HBr* → Br* + H* on Mo(111) | RPBE//rev-vdW-DF2 (remark: not checked against measurements) | energy of reaction with all species adsorbed separately: -2.36 eV
bare Ru(0001), reaction RuCpEt(CO)2 → Ru(C5H5)Et(CO)* + CO* (RuCpEt(CO)2 = dicarbonyl(cyclopentadienyl)(ethyl)ruthenium) at a full inhibitor layer of bis(dimethylamino)dimethylsilane (bound by SiMe2(NMe2)2 → SiC6H17N2* + ½ H2; 1.9 per nm²), 1.57 nm² cell | r2SCAN+rVV10 (remark: not checked against measurements; the inhibitors move aside, over an unknown barrier) | reaction energy from the separated reactants to the adsorbed products: -0.79 eV
bare W(110), reaction Ru(PhEt)(Et-chd) → Ru(PhEt)* + Et-chd* (Ru(PhEt)(Et-chd) = (1-ethyl-1,4-cyclohexadiene)(ethylbenzene)ruthenium), 1.13 nm² cell | rev-vdW-DF2//r2SCAN+rVV10 (remark: not checked against measurements) | reaction energy from the separated reactants to the adsorbed products: -5.53 eV
surface reaction CH₃C(C)CH₂_ads → CH₃C(C)CH_ads + H_ads on NiAl(110), Al/Ni termination | optB88-vdW//rev-vdW-DF2 (remark: not checked against measurements) | energy of reaction with all species adsorbed separately: 0.19 eV
surface reaction CF₃C(O)CC(CF₃)O_ads → CF₂C(O)CC(CF₃)O_ads + F_ads on single-crystal Ir(211) | optB88-vdW//rev-vdW-DF2 (remark: not checked against measurements) | energy of reaction with all species adsorbed separately: -0.35 eV
amorphous Si3N4 with 4.3 NH2 and 4.3 NH per nm², carrying the product of Ru(tmm)(CO)3 → Ru(tmm)(CO)2* + CO, reaction Ru(tmm)(CO)2* + H2 → Ru(tmm)(CO)(H2)* + CO, A = 1.16 nm² per cell | optB88-vdW//r2SCAN+rVV10 (remark: not checked against measurements; its edge-sharing tetrahedra may be unusually reactive; one patch of a glass that a learned potential made; the slab has a lower form) | reaction energy from the separated reactants to the adsorbed products: 1.20 eV | overall reaction energy, separated reactants to separated products: 1.45 eV | ΔE_des (gaseous product): 0.25 eV
hydrogenated amorphous silicon, with 10% H (modelled as H12Si108), reaction Si-H + H2 → Si-H + H2 of one molecule with one Si-H bond, at one 1.5 Å bond picked as typical, with the attacked Si bonded to H at 1.50, Si at 2.38, Si at 2.39 and Si at 2.41 Å, and the leaving H to 1 Si | r2SCAN on r2SCAN+rVV10 geometries (remark: the same calculation in r2SCAN+rVV10 missed its lab check on reaction energies; a learned potential made the glass; some cells of the glass have a lower form; an exchange, so it measures only a rearrangement of the glass) | reaction energy ΔE (from the isolated molecule and bare glass, byproduct released as gas, negative if favorable): 0.00 eV
surface reaction AlH(CH₃)Cl_ads → AlH(CH₃)_ads + Cl_ads on IrAl(110), Al/Ir termination | RPBE//rev-vdW-DF2 (remark: this method puts whole depositions too far uphill; a bond is so stretched that an adsorbate may be little more than its pieces) | energy of reaction with all species adsorbed separately: 0.29 eV
surface reaction CHCCHO_ads → CHCCH_ads + O_ads on single-crystal Cu(111) | RPBE//rev-vdW-DF2 (remark: not checked against measurements) | energy of reaction with all species adsorbed separately: 0.95 eV
Mo(NH₂)(PF₃)* decomposition to Mo(NH)(PF₃)* + H* over Mo/N-terminated β-Mo₂N(001) | RPBE//rev-vdW-DF2 (remark: this method puts whole depositions too far uphill) | energy of reaction with all species adsorbed separately: 0.09 eV
amorphous SiO₂ surface with an OH density of 4.1 nm⁻², reaction O-H* + CoCp2 → O-Co(C5H5)* + CpH (CoCp2 = bis(cyclopentadienyl)cobalt) at a full inhibitor layer of bis(dimethylamino)dimethylsilane (bound by SiMe2(NMe2)2 + H* → SiC4H12N* + C2H7N; 2.1 per nm²), less one molecule per cell,, A = 1.45 nm² per cell | r2SCAN+rVV10 (remark: not checked against measurements; one patch of a glass that a learned potential made; the reference layer relaxed to a lower form; the slab has a lower form) | reaction energy from the separated reactants to the adsorbed products: -0.34 eV | overall reaction energy, separated reactants to separated products: 0.60 eV
clean bixbyite In₂O₃(111), ligand transfer O* + BBr3 → O-BBr2* + Br*, which hands Br to a top In atom (originally bonded to 5 O), surface area of 1.78 nm² per cell | RPBE//r2SCAN+rVV10 (remark: not checked against measurements; the ligand ends on another atom) | reaction energy from the separated reactants to the product: -0.73 eV | energy of reaction at the most stable site found, referenced to the separated reactants: -1.96 eV
reaction TaCp(CO)4* → Ta(CO)4* + (Cp)* on Al-terminated Al3Ta(110) | optB88-vdW//rev-vdW-DF2 (remark: this method puts whole depositions too far uphill) | energy of reaction with all species adsorbed separately: -1.07 eV
bare Rh(111) surface, reaction Br* + H* → HBr (ligand's removal by adsorbed hydrogen; following HBr → Br* + H*), A = 0.99 nm² per surface cell | RPBE//r2SCAN+rVV10 (remark: not checked against measurements; its electronic state is in doubt; r2SCAN+rVV10's magnetism here may be an artefact) | E_rxn to fully separated products: 1.46 eV
clean (100)-oriented TiN surface, reaction HfCp2Me2 → Hf(C5H5)2Me* + Me* (HfCp2Me2 = bis(cyclopentadienyl)dimethylhafnium), A = 1.16 nm² per cell | RPBE//r2SCAN+rVV10 (remark: not checked against measurements) | reaction energy from the separated reactants to the adsorbed products: 1.70 eV
reaction cyclo[CH2CH2CH2CHCHCH]* → chd* + H* on Al-terminated γ-TiAl(110), chd: 1,3-cyclohexadiene | r2SCAN+rVV10//rev-vdW-DF2 (remark: not checked against measurements; the slab's lower magnetic state isn't used) | energy of reaction with all species adsorbed separately: 0.29 eV
bond scission in CHC* to give CH* and a carbon adatom on the Ru/Si-terminated (110) facet of RuSi in its CsCl-type phase | rev-vdW-DF2 (remark: not checked against measurements) | energy of reaction with all species adsorbed separately: 0.48 eV
(3 NH₂ + 1 NH₃) per 4 top Al atoms on AlN(0001), reaction N-H* + Mo(NMe2)4 → N-Mo(NMe2)3* + HNMe2 (Mo(NMe2)4 = tetrakis(dimethylamido)molybdenum), A = 1.00 nm² per cell | rev-vdW-DF2//r2SCAN+rVV10 (remark: not checked against measurements; a structure isn't fully relaxed; its electronic state is in doubt; the polar slab has an unscreened field) | reaction energy from the separated reactants to the adsorbed products: -0.40 eV | ΔE_des (gaseous product): 0.35 eV
(3 OH + 1 H₂O) per 4 top Ga atoms on GaN(0001), reaction OH* + BuSH → SBu* + H2O (BuSH = butanethiol), A = 1.05 nm² per cell | rev-vdW-DF2//r2SCAN+rVV10 (remark: not checked against measurements; other bonds change too; the polar slab has an unscreened field; the slab has a lower form) | reaction energy from the separated reactants to the adsorbed products: -0.57 eV | overall reaction energy, separated reactants to separated products: -0.07 eV | ΔE_des (gaseous product): 0.50 eV
the reaction Rh(CH2CHCH2)(CO)2* → Rh(CO)2* + CH2CHCH2* on Si-terminated MnP-type RhSi(011) (axes b < a < c) | r2SCAN+rVV10//rev-vdW-DF2 (remark: this method puts whole depositions too far uphill) | energy of reaction with all species adsorbed separately: -0.45 eV
Nb(110) with 0.8 Br per nm² on its terrace, etch step *NbBr + *Br → NbBr2(g) (the Nb is an adatom, and takes Br from the terrace), 1.23 nm² cell | rev-vdW-DF2//r2SCAN+rVV10 (remark: not checked against measurements; its electronic state is in doubt) | surface reaction energy before product desorption: 0.01 eV
amorphous Al₂O₃ surface with an OH density of 7.2 nm⁻², reaction [C2H3O2]* + Mo(MeCp)(CO)2(NO) → [C2H3O2]Mo(MeCp)(CO)(NO)* + CO (Mo(MeCp)(CO)2(NO) = dicarbonyl(methylcyclopentadienyl)(nitrosyl)molybdenum) at a full inhibitor layer of acetic acid (bound by AcOH + OH* → C2H3O2* + H2O; 5.4 per nm²), A = 1.11 nm² per cell | rev-vdW-DF2//r2SCAN+rVV10 (remark: not checked against measurements; one patch of a glass that a learned potential made; the reference layer relaxed to a lower form; the slab has a lower form) | reaction energy from the separated reactants to the adsorbed products: 0.88 eV | overall reaction energy, separated reactants to separated products: 0.93 eV
SiF₃I* → SiF₃* + I* step on the Si-terminated IrSi(011) slab (axes b < a < c) | optB88-vdW//rev-vdW-DF2 (remark: not checked against measurements) | energy of reaction with all species adsorbed separately: -1.61 eV
the reaction COOH* → CO2* + H* on Ni(111) | RPBE//rev-vdW-DF2 (remark: not checked against measurements) | energy of reaction with all species adsorbed separately: -0.57 eV
amorphous organosilica (SiCOH) with a quarter of its siloxane linkages replaced by Si-CH₂-Si (represented by Si₃₂C₁₆O₄₈H₃₂), reaction Si-C + HCl → Si-Cl + H-C of one molecule with one Si-C bond, scissile bond of 1.9 Å chosen to give a low-energy product, attacked Si center bearing 1 O and 3 C, departing C bearing 2 H and 2 Si, angled 108°, 109° and 117° from that bond | r2SCAN+rVV10 (remark: this method missed its lab check on reaction energies; the glass is a bond-switching model) | reaction energy relative to the gas-phase molecule and the pristine glass (negative = exothermic): -1.08 eV
amorphous MoO₃ with 4.1 OH/nm² (model of the native oxide on Mo), reaction O-H* + MoO2Cl2 → O-MoO2Cl* + HCl at a full inhibitor layer of aniline (bound by aniline + OH* → C6H6N* + H2O; 2.7 per nm²), less one molecule per cell,, A = 1.46 nm² per cell | optB88-vdW//r2SCAN+rVV10 (remark: not checked against measurements; one patch of a glass that a learned potential made) | overall reaction energy, separated reactants to separated products: -0.32 eV
surface reaction RuCl₄(ads) + AlCl₃(ads) → AlCl₄(ads) + RuCl₃(ads) on Al-terminated RuAl(100) | RPBE//rev-vdW-DF2 (remark: this method puts whole depositions too far uphill; a bond is so stretched that an adsorbate may be little more than its pieces) | energy of reaction with all species adsorbed separately: -0.30 eV
amorphous HfO₂ surface with an OH density of 6.7 nm⁻², reaction O-H* + Hf(NMe2)4 → O-Hf(NMe2)3* + HNMe2 (Hf(NMe2)4 = tetrakis(dimethylamido)hafnium) at a full inhibitor layer of trichloro(propyl)silane (bound by Si(nPr)Cl3 + H* → SiC3H7Cl2* + HCl; 2.5 per nm²), A = 1.19 nm² per cell | rev-vdW-DF2//r2SCAN+rVV10 (remark: not checked against measurements; a surface atom is drawn up, over an unknown barrier; one patch of a glass that a learned potential made; other bonds change too; the separated products may be too high) | overall reaction energy, separated reactants to separated products: -1.15 eV
bare Co(0001) surface, reaction Zr(NMe2)4 → C8H23N4Zr* + H* (by C-H scission; Zr(NMe2)4 = tetrakis(dimethylamido)zirconium), A = 0.84 nm² per cell | r2SCAN+rVV10 (remark: not checked against measurements) | reaction energy before product desorption, relative to the separated reactants, with the surface annealed: -3.06 eV
porous organosilicate glass (SiCOH) with a CH3:Si ratio of 2:3 (Si₂₇C₁₈O₄₅H₅₄ model), reaction Si-O + NH3 → Si-NH2 + H-O of one molecule with one Si-O bond, minimum encountered when sampling such bonds | rev-vdW-DF2 on r2SCAN+rVV10 geometries (remark: the same calculation in r2SCAN+rVV10 missed its lab check on reaction energies; the glass is a bond-switching model) | reaction energy relative to the gas-phase molecule and the pristine glass (negative = exothermic): 0.11 eV
amorphous SiOCN with 11% H (modelled as Si40O40N18C10H14), reaction Si-C + HF → Si-F + H-C of one molecule with one Si-C bond, lowest found in a search over such bonds | PBE0-D3(BJ) on r2SCAN+rVV10 geometries (remark: the same calculation in r2SCAN+rVV10 missed its lab check on reaction energies; the glass is a bond-switching model) | reaction energy relative to the gas-phase molecule and the pristine glass (negative = exothermic): -3.56 eV
the reaction Al(N(CH3)2)(Cp)* → Al(N(CH3)2)* + (Cp)* on Al/Sc-terminated Al3Sc(111) | r2SCAN+rVV10//rev-vdW-DF2 (remark: this method puts whole depositions too far uphill) | energy of reaction with all species adsorbed separately: -0.36 eV